Computed values

Al$_{2}$Au$_{7}$Mg (I4/mmm, No. 139)
functional: PET-MAD-S 1.6 (machine-learned potential)
ΔE$_{f}$: -0.34 eV atom⁻¹

CuMnTe$_{2}$ (P$\bar{4}$m2, No. 115)
functional: LDA
DOS within ~0.4 eV of E$_{F}$: 0.464 states/eV per atom
spin polarisation of the electronic states near the Fermi level: 67.88 %
maximum atom-resolved spin moment: 3.861 μB

RuYZn$_{4}$ (F$\bar{4}$3m, No. 216)
functional: LDA
DOS within ~0.4 eV of E$_{F}$: 0.572 states/eV per atom

Ga$_{2}$HfTi$_{2}$ (P4/mbm, No. 127)
functional: WC
remark: doubtful: it includes the strain energy of another functional's geometry
ΔE$_{f}$: -0.45 eV atom⁻¹

MoN$_{2}$ (P$\bar{6}$m2, No. 187)
functional: LDA
calculated electronic band gap: 0.98 eV

Ni3Sn-type InTi$_{3}$, Ta-on-Ti substitution, 1 in 18
functional: HSE06
DOS within ~0.4 eV of E$_{F}$: 0.598 states/eV per atom

MoN$_{8}$Ta$_{2}$W$_{5}$ (P1, No. 1)
functional: PBEsol
DOS within ~0.4 eV of E$_{F}$: 0.441 states/eV per atom

BaN$_{6}$ (P2$_{1}$/m, No. 11), Ge-on-N substitution (site 5 of 6), 1 in 48
functional: HLE16
calculated energy of the lowest unoccupied state relative to the highest occupied state: 1.183 eV

GeO$_{4}$Si (Pmmm, No. 47)
functional: evGW0@r2SCAN
calculated electronic band gap: 6.47 eV

Cu4Ge2SeSTe4 (Cm, No. 8)
functional: PBEsol
cell volume per atom: 23.8 Å^3/atom

FeAs4 (C2/m), (001) surface, 9.3 Å film
functional: OFR2
work function Φ: 4.84 eV

OZr$_{3}$, thin (11$\bar{2}$0)-oriented layer, about 11 Å thick
functional: MVS
DOS within ~0.2 eV of E$_{F}$: 0.747 states/eV per atom

As$_{2}$BGa$_{2}$Sb (Imm2, No. 44)
functional: HSEsol+SOC
remark: doubtful
average electron effective mass: 0.18 m_e

Ti2PtAl3 (Cmmm), neutral Pt vacancy, 36-atom cell, from the pure elements
functional: r2SCAN+SOC
ΔE$_{f}$: 3.89 eV

Ta3Nb5N8 (P3m1), O substituting for N (site 6 of 8), 12.5% O
functional: TPSS
DOS within ~0.4 eV of E$_{F}$: 0.207 states/eV per atom

Al$_{2}$B$_{2}$GaN$_{5}$ (Imm2, No. 44), (010)-oriented surface, 7.1 Å film
functional: r2SCAN+SOC
calculated electronic band gap: 2.08 eV

Bi$_{2}$Sb$_{2}$Te$_{3}$ (R$\bar{3}$m, No. 166), (11$\bar{2}$0)-oriented surface, 8.7 Å film
functional: rSCAN
E$_{vac}$ − E$_{VBM}$: 4.54 eV

La6PtSe5 (C2/m), (010) surface, 6.4 Å film
functional: PBEsol
remark: doubtful
work function Φ: 2.81 eV

Al$_{6}$Ni$_{2}$PtRh$_{3}$ (I4mm, No. 107)
functional: SevenNet-0 (machine-learned potential)
cell volume per atom: 13.3 Å^3/atom

Cd$_{2}$CsP$_{2}$Rb (P$\bar{3}$m1, No. 164)
functional: LDA
remark: doubtful: the gap is so narrow that the bands may be crossed or inverted
calculated lowest direct bandgap: 0.059 eV

TaMo3 (P4/mmm), neutral Mo vacancy (site 3 of 4), 32-atom cell, Mo-rich
functional: HSE06
remark: doubtful: it includes the strain energy of another functional's geometry
ΔE$_{f}$: 4.84 eV

Ba$_{4}$Se$_{3}$Te (I4/mmm, No. 139)
functional: r²SCAN
Voigt–Reuss–Hill shear modulus: 21.38 GPa
modulus of elasticity (Hill average): 53.60 GPa
c$_{11}$: 82.98 GPa
c$_{12}$: 12.28 GPa
c$_{13}$: 12.68 GPa
c$_{33}$: 84.65 GPa

AlCaGa$_{3}$ (I4mm, No. 107), neutral Al vacancy defect, 25-atom cell, from the pure elements
functional: r²SCAN
ΔE$_{f}$: 0.64 eV

CoFePt (P$\bar{6}$m2, No. 187), (11$\bar{2}$0)-oriented surface, 4.1 Å film
functional: rev-vdW-DF2+SOC
remark: doubtful: it includes the strain energy of another functional's geometry
surface energy σ: 2.19 J m-2

Cl$_{2}$PRh (P3m1, No. 156)
functional: PET-OMat-S+D3(BJ) (machine-learned potential)
K$_{0}$: 32 GPa

CaCdMg$_{2}$SeTe$_{3}$ (Immm, No. 71)
functional: PET-MAD-S 1.6 (machine-learned potential)
ΔE$_{f}$: -1.14 eV atom⁻¹

AgNi$_{12}$Sn$_{3}$ (P4/mmm, No. 123)
functional: PBEsol
c$_{13}$: 156.2 GPa
c$_{33}$: 255.8 GPa
c$_{44}$: 105.0 GPa
maximum atom-resolved spin moment: 0.441 μB
ν (Hill average): 0.321

Cu$_{2}$InSn (Pmc2$_{1}$, No. 26)
functional: HSE06
calculated electronic band gap: 0.00 eV

BPdPt$_{2}$ (Cmcm, No. 63), (100)-oriented surface, 8.4 Å film
functional: TM
calculated electronic band gap: 0.00 eV

AlC$_{2}$Zr$_{5}$ (P$\bar{6}$m2, No. 187), neutral C vacancy defect, 32-atom cell, from the pure elements
functional: vdW-DF2
remark: doubtful: it includes the strain energy of another functional's geometry
ΔE$_{f}$: 2.63 eV

NbTiV (P4/nmm, No. 129), (110)-oriented surface, 4.5 Å film
functional: LDA
remark: doubtful: it includes the strain energy of another functional's geometry
surface energy σ: 2.36 J m-2

C$_{2}$Cr$_{4}$La$_{3}$LuSi$_{4}$ (Amm2, No. 38)
functional: r²SCAN
mean shortest distance from Lu to any other atom: 2.318 angstrom